First-principles data

amorphous phase of In-Ga-Zn-O with 3:1:1 cation stoichiometry, O atom (neighbours Ga at 1.88 Å (which has 4 O), Zn at 2.14 Å (4 O), In at 2.14 Å (5 O), In at 2.18 Å (6 O); 2.6 Å from the defect) at an O vacancy (charge 0; the missing O was bonded to 2 In and 2 Zn; nearest metals Zn at 1.4 Å, Zn at 1.5 Å, In at 2.4 Å, In at 2.6 Å and Zn at 3.6 Å), 1 eV line broadening, absolute energy scale set by the measured peak of ZnO by LAK with a full core hole on r2SCAN geometries (remark: such values missed their lab check; a learned potential made the glass) -> onset of the O K-edge absorption (where the cross-section reaches 0.25 Mb) 532.27 eV, centroid of the O K-edge absorption (over 528 to 548 eV) 538.25 eV, peak energy of the O K-edge absorption (1st of 2 peaks) 534.6 eV, peak energy of the O K-edge absorption (2nd of 2 peaks) 538.4 eV
gas-phase ligand exchange Ir(EtCp)(CO)2 + AlCl3 → IrCl(CO)2 + Al(EtCp)Cl2 by ωB97M-V//ωB97X-D3(BJ) (remark: not checked against measurements) -> transition-state enthalpy at 298 K (relative to the separated reactants, singlet path, step 1 of 2) 32.4 kJ/mol
C [Fd-3m], S on C's site next to interstitial H, charge 0, spin 1/2, about Cs symmetry by PBEsol on HSE06 geometries -> net spin on all the C atoms 0.72 electrons, net spin on all the H atoms 0.02 electrons, net spin on all the S atoms 0.26 electrons
CH3CH2OH* → CH2CH2OH* + H* on Rh(111) with 1.3 hfac ligands per nm² preadsorbed, 1.57 nm² cell, hfac: hexafluoroacetylacetonate by optB88-vdW//rev-vdW-DF2 (remark: the same calculation in rev-vdW-DF2 missed its lab check on clean surfaces' barriers) -> activation barrier from the adsorbed reactant 0.79 eV, reverse activation barrier from the separately adsorbed products 0.62 eV
a-C:H (36% H) containing one added Mo atom, charge q = 0, average of all cells by HSE06 on r2SCAN geometries (remark: not checked against measurements; the glass is a bond-switching model; an electronic state is unsure; may be too low, as a lower state was found) -> barrier to migrate 10 Å from its lowest site 3.96 eV
α-cristobalite SiO2(101) surface with 4.9 single silanol groups per nm², band of the symmetric Ru-C stretch of CH bonded to two C and Ru (mixed with the skeletal bend at Ru bonded to seven C and O; one mode per cell) at the reacting site before the step O-Ru(C5H5)(CO)2* + H2O → O-Ru(OH)(CO)2* + CpH (earlier: RuCpEt(CO)2 binds at O-H and loses Et as C2H6), lateral cell size 1.6 nm² by r2SCAN+rVV10 (remark: less sure, as it couples to atoms that were held) -> share of the named motion in the band 64 %
reaction of Al(N(CH3)2)3* with ZrBr4* to Al(N(CH3)2)3Br* + ZrBr3* on the Al-terminated (110) face of D023 ZrAl3 by r2SCAN+rVV10//rev-vdW-DF2 (remark: the same calculation in rev-vdW-DF2 missed its lab check) -> activation barrier from the separately adsorbed reactants 1.44 eV
six-coordinated surface site of GaF3(01-12), reaction GaBr2* + F* → Ga vacancy + GaFBr2(g) at a top Ga atom (originally bonded to 6 F), lateral cell area of 2.01 nm² by rev-vdW-DF2//r2SCAN+rVV10 (remark: not checked against measurements; a state may be metastable) -> desorption energy of the etch product 2.97 eV
Co bulk [P63/mmc], etch reaction Co(s) + 2 Hhfac(g) → Co(hfac)2(g) + H2(g) by r2SCAN+rVV10 (remark: another spin state is close in energy) -> overall reaction energy per atom removed 0.06 eV
hafnon (hafnium silicate), Sn atom occupying a Hf lattice site, total magnetic moment 1 μB for q = -1 and 0 μB for q = -2 by HISS + one-dimensional multiphonon theory with HSE06 coupling (remark: one charge is never the lowest (negative U); the repulsion is overstated; such values missed their lab check badly, and real capture can be far faster) -> direct multiphonon capture cross-section at 300 K (electron capture at charge -1) 1.7e-21 cm²
Sc-site Zn at the [001] symmetric tilt Σ5 (310) boundary in the L1₂ intermetallic Al3Sc, solute on the Sc site 1.0 Å away from the interface plane, boundary area of 1.06 nm² per solute atom by r2SCAN (remark: not checked against measurements) -> segregation energy from a substitutional site in bulk Al3Sc (negative if bound) -1.03 eV
amorphous InGaZnO4 with a surface OH density of 6.9 nm⁻², C atom (bonded to 3 H and In; C-In 2.20 Å) of intact adsorbed (3-dimethylaminopropyl)dimethylindium, θ = 0.86 nm⁻² by r2SCAN ΔSCF on r2SCAN+rVV10 geometries (remark: not checked against measurements; one small patch, and a learned potential made the glass; the surface is metastable, as it has a lower form; partly dissociated, with a bond stretched by over 18%; a bond of the surface opens) -> core-level C 1s binding-energy shift (relative to C bonded to 3 H and In in gaseous InMe2(dmp)) -0.42 eV, initial-state part of the C 1s shift (relative to C bonded to 3 H and In in gaseous InMe2(dmp)) 0.58 eV, final-state (screening) part of the C 1s shift (relative to C bonded to 3 H and In in gaseous InMe2(dmp)) -1.00 eV
ditungsten carbide [P-31m], Au atom occupying a W lattice site, rich limits from the elemental reference phases or the onset of spontaneous vacancy formation, neglecting secondary compound phases by PBEsol on r2SCAN geometries (remark: not checked against measurements) -> solution energy (W-rich, Au from bulk Au) 2.69 eV, solution energy (C-rich, Au from bulk Au) 2.59 eV
amorphous GeSe, reaction Ge-Se + HCl → Ge-Cl + H-Se of one molecule with one Ge-Se bond, at one 2.55 Å bond picked for a low transition state, with the attacked Ge bonded to 2 Se, and the leaving Se to 2 Ge at an angle of 107° to the bond by r2SCAN+rVV10 (remark: a learned potential made the glass; the attacked bond doesn't fully break) -> zero-point correction to the transition-state energy (relative to the free gas and the empty glass) -0.03 eV, zero-point correction to the reaction energy (from the free gas and the empty glass) 0.05 eV
monoclinic zirconia, Nb atom occupying a Zr lattice site adjacent to a Si atom occupying a Zr lattice site, charge -1, spin 1, about C1 symmetry, nucleus: Zr with 7 O at 2.07 to 2.26 Å, 3.45 Å from the atom with the most spin by DD-PBE0 on HSE06 geometries (remark: hardly checked against measurements for such a metal; the isotropic part lacks core polarization) -> axial ⁹¹Zr hyperfine coupling b (A∥ = a + 2b) -0.24 MHz
diffusion of the interstitial O in bulk NiAl by RPBE+D4 (remark: the same calculation in r2SCAN missed its lab check) -> migration barrier 0.07 eV
gaseous Mo(NH2)4, name: tetraamidomolybdenum by binary-encounter-Bethe (BEB) theory on G0W0 levels//ωB97X-D3(BJ) (remark: not checked against measurements) -> total electron-impact ionization cross section at 50 eV 18.7 Å², total electron-impact ionization cross section at 70 eV 19.5 Å², total electron-impact ionization cross section at 100 eV 18.9 Å², total electron-impact ionization cross section at 200 eV 14.9 Å², total electron-impact ionization cross section at 500 eV 8.77 Å², total electron-impact ionization cross section at 1000 eV 5.31 Å²
5-atom bismuth nucleus on the clean TiC(100) surface, lowest-energy 3D or upright configuration by r2SCAN+rVV10 -> shortest Bi-Bi distance within the cluster 2.99 Å, shortest distance to a surface C atom 2.27 Å, net Bader charge on the cluster 0.70 e, net Hirshfeld spin moment on the cluster 0.0 μB, adhesion energy against the free cluster frozen in this shape (positive if bound) 6.22 eV
H2* → 2 H* on Si-terminated Mo3Si(110) at 8.9 Si nm⁻² precoverage, simulation cell of 1.35 nm² in the surface plane by optB88-vdW//rev-vdW-DF2 (remark: not checked against measurements) -> reaction energy (each species adsorbed separately) -0.71 eV
first transition state in the aqueous cleavage of the Si-Si bond of Si(SiH3)2F-SiH3 (a cluster model of silicon) by OH⁻ with N(CH3)4⁺, 3 further explicit waters, etchant at 1 mol/L, its parts already together, associative path; at this point: Si-O forms and H transfer by B3LYP-D4/C-PCM (remark: a structure keeps a stray imaginary mode) -> Si-Si distance (bond to the leaving group) 2.349 Å, magnitude of the imaginary frequency 181 cm-1, Si-O distance (forming bond) 2.308 Å, angle between the forming bond and the bond to the leaving group 81 degrees
arsenic-doped diamond (Fd-3m, 1.56% of C sites substituted, 2.8×10²¹ cm⁻³), regularly spaced neutral dopants, constrained to the pristine r2SCAN cell, no SO coupling by r2SCAN (remark: not checked against measurements) -> computed band gap of the undoped host 4.331 eV
RuAl [Pm-3m], Ge migration by the vacancy mechanism, starting from Ge on Ru's site and a vacancy of Ru, whose lowest pair has Ge moved to Al's site, rich limits set by the pure elements or spontaneous vacancies, ignoring other compounds by RPBE on r2SCAN geometries (remark: the same calculation in r2SCAN missed its lab check; an upper bound; diffusion in real samples may be far faster) -> activation energy of diffusion with equilibrium vacancies (Ru-rich) 3.22 eV, activation energy of diffusion with equilibrium vacancies (Al-rich) 1.95 eV
(0001)-oriented α-Al2O3 with a hydroxylated surface (15.3 bridging OH sites/nm²), band of the symmetric C-H stretch of CH3 bonded to Si (2 modes per cell) at the reacting site after the step O-H* + O-SiMe2(NMe2)* → (O)2SiMe2* + HNMe2 (earlier: SiMe2(NMe2)2 binds at O-H and loses NMe2 as HNMe2), lateral cell size 1.4 nm² by r2SCAN+rVV10 (remark: the product may have lower forms) -> mean length of the stretching bonds 1.095 Å, Cartesian force constant between the bond's two atoms (along the bond) 29.7 eV/Å²
free-standing (010) slab of polar orthorhombic (Pca21) HfO2 with 6 cation layers, polar axis along c, 2 HCl adsorbed on each surface per 26 Å² cell by r2SCAN on r2SCAN+rVV10 geometries (remark: not checked against measurements; the bare film is only metastable) -> energy change from the bare film (per HCl taken up, negative if favorable) -1.885 eV